DFT results

When WSiC2 [P63mc] is calculated with SevenNet-l3i5 (machine-learned potential), the formation energy is 0.22 eV/atom.

When a (001)-oriented slab of FeB (thickness t ≈ 7 Å) is calculated with RPBE, the density of states within about 0.2 eV of the Fermi level is 0.784 states/eV per atom, the spin polarisation near the Fermi level is -59.00 % and the largest spin moment on one atom is 1.706 μB.

When a (010)-oriented SnSi4C2Ge3 surface [Cm, No. 8] (t_film = 3.6 Å) is calculated with DFT (PBEsol), the electron affinity is 4.03 eV.

When TaNbRu2 [P4/mmm] is calculated with DFT (PBE), the density of states within about 0.2 eV of the Fermi level is 0.898 states/eV per atom, the shear modulus (Hill average) is 83.74 GPa, the Young's modulus (Hill average) is 224.5 GPa, the elastic constant C11 is 401.0 GPa, the elastic constant C12 is 135.4 GPa and the elastic constant C13 is 173.2 GPa.